Computed values

DFT (PBEsol) gives cubic titanium(III) nitride (space group Fm-3m, cubic) ([100] tensile deformation with full transverse and shear relaxation) (remark: the same calculation in r2SCAN missed its lab check; in r2SCAN an instability sets in before the peak) a tensile σ_ideal (first true-stress peak) of 35.6 GPa.
rev-vdW-DF2 gives the reaction HfNBr* → HfN* + Br* on Hf/N-terminated HfN(100) (remark: this method puts whole depositions too far uphill; the program warned about an electronic state) a ΔE of reaction with adsorbates at infinite separation of 0.37 eV.
rev-vdW-DF2 predicts that the Rh(CH₃)(PF₃)₂ adsorbate on Rh(211) (remark: some starts fell apart, so it may be short-lived) has a longest intra-adsorbate Rh-P bond length of 2.44 Å and a longest intra-adsorbate F-P bond length of 1.70 Å.
ωB97M-V//ωB97X-D3(BJ) gives the gas-phase abstraction ScCl3 + H → ScCl2 + HCl a transmission coefficient κ (Eckart tunneling, highest TS, 100 °C) of 1, a transmission coefficient κ (Eckart tunneling, highest TS, 200 °C) of 1, a transmission coefficient κ (Eckart tunneling, highest TS, 300 °C) of 1 and a transmission coefficient κ (Eckart tunneling, highest TS, 400 °C) of 1.
HSE06 on r2SCAN geometries gives a Zn atom (bonded to 5 O; 3.64 Å from the defect) at interstitial H (charge -1; as a hydroxyl; nearest metals Zn at 2.4 Å, Zn at 2.5 Å, Ga at 2.5 Å, Ga at 2.5 Å and In at 2.8 Å) in amorphous InGaZnO4 (remark: such values missed their lab check; a learned potential made the glass; metals trap two of the electrons, and in HSE06 such forms are almost never as stable as charge +1) a ⁶⁷Zn C_Q of 31.3 MHz.
B2GP-PLYP-D3(BJ)//ωB97X-D3(BJ) gives the gas-phase DEA channel Ta(SH)₃ + e⁻ → Ta(SH)₂ + SH⁻ (remark: not checked against measurements; a ground state's spin is unsure; spin-contaminated; the neutral has a lower form) a reaction threshold energy from thermochemistry at 0 K of 1.83 eV.
PBEsol on r2SCAN+rVV10 geometries gives anatase TiO2 with 1 Y for Ti and 1 Cl for O in 16 formula units (lowest arrangement found, stress-free, space group Pm, the ideal anatase cell's axes a ≤ b) (remark: this method missed its lab check) a high-frequency dielectric constant along a of 6.46, a high-frequency dielectric constant along b of 6.42 and a c-axis electronic dielectric constant of 6.05.
LAK with a full core hole on r2SCAN geometries predicts that an O atom (neighbours Ga at 1.94 Å (which has 6 O), In at 2.16 Å (6 O), In at 2.26 Å (6 O), In at 2.55 Å (6 O)) in a-In–Ga–Zn–O with cation ratio In:Ga:Zn = 4:1:1 (pristine structure from quench run 4, 1 eV line broadening, absolute energy scale set by the measured peak of ZnO) (remark: such values missed their lab check; a learned potential made the glass) has an O K-edge XANES onset energy at σ = 0.25 Mb of 531.38 eV, an O K-edge XAS intensity-weighted average energy (IWAE, 528–548 eV) of 538.24 eV, a photon energy of the 1st of 3 absorption maxima at the oxygen K edge of 533.6 eV, an O K-edge photoabsorption peak location (no. 2 of 3) of 536.9 eV and a photon energy at the 3rd of 3 O K-edge absorption maxima of 539.5 eV.
HSE06-D3(BJ)//r2SCAN+rVV10 with a ωB97M-V cluster correction predicts that the etch step (*Ge)2(*SiH)GeH + CH3(g) → (*Ge)2(*SiH)Ge• + CH4(g) (CH3• taking H) on (100)-(2×1) Si₀.₅Ge₀.₅ with one H on each dimer atom (A = 1.22 nm² per surface cell) (remark: r2SCAN+rVV10 missed its lab check on barriers; no saddle was found; one random arrangement of the alloy; semilocal DFT tends to lower or remove radicals' barriers) has an overall barrier including desorption (largest rise from any state to a later one) of 0.16 eV.
ωB97X-D3(BJ) predicts that the gas-phase protolysis Ni(CH2CHCH2)Cp + CH3OH → Ni(CH3O)Cp + CH3CHCH2 has a Ni-O bond length in the first product (bond formed by the reaction) of 1.74 Å, a MBO of the newly formed Ni–O bond in product 1 of 0.97, a net atomic charge of Ni in the first product by Hirshfeld partitioning of 0.31 e, a d(H–C) of the new bond in the second product of 1.10 Å and a Mayer bond order (MBO) of the newly formed H–C bond in the second product of 0.96.
HSE06 (partly with r2SCAN force constants) + T-matrix and Boltzmann transport gives P on N's site in wurtzite GaN (space group P63mc) (neutral, 1e20 defects/cm³, 300 K, relaxation-time approximation) (remark: the same calculation in r2SCAN missed its lab check) a frequency up to which the spectral thermal conductivity integrates to 50% of κ_lat of 2.4 THz and a phonon MFP at 50% thermal conductivity accumulation of 750 nm.
DD-RSH-CAM gives As on the Y site (As_Y) in yttrium aluminum garnet (Y₃Al₅O₁₂) (remark: the host's gap may be too wide) a (0/2+) defect level above the top of the valence band of 2.81 eV and a (0/2+) defect level below the bottom of the conduction band of 5.27 eV.